MgHg3RhNi in C2/m, monoclinic (under an applied pressure of 8 GPa) was studied in r²SCAN, where its volume per atom equals 18.6 Å3/atom.